With HSE06 with spin–orbit coupling, we obtain for the InGaP (In content 56.25%)/GaAs heterojunction grown on GaAs(001) an electron barrier from the first layer into the second of -0.102 eV, a hole barrier from the first layer into the second of -0.428 eV, a computed first layer's gap of 1.84 eV and a computed second layer's gap of 1.30 eV.
Calculations on Zn0.4375Mg0.5625S0.8125Se0.1875/Zn0.4375Mg0.5625S on Zn0.4375Mg0.5625S(001) with HSE06 with spin–orbit coupling yield an electron barrier from the first layer into the second of 0.0764 eV, a hole barrier from the first layer into the second of 0.226 eV, a computed first layer's gap of 3.63 eV and a computed second layer's gap of 3.94 eV.
Calculations on the In0.625Al0.25Ga0.125As0.4375Sb0.5625/InAsSb (Sb content 12.5%) heterojunction grown on In0.875Al0.125As(001) with HSE06 with spin–orbit coupling yield an electron barrier from the first layer into the second of -0.630 eV, a hole barrier from the first layer into the second of 0.196 eV, a computed first layer's gap of 0.572 eV and a computed second layer's gap of 0.138 eV.
Calculations on the AlGaN (Al content 56.25%)/AlGaN (Al content 12.5%) heterojunction grown on GaN(10−10) with HSE06 with spin–orbit coupling yield an electron barrier from the first layer into the second of -0.437 eV, a computed first layer's gap of 4.12 eV and a computed second layer's gap of 3.42 eV.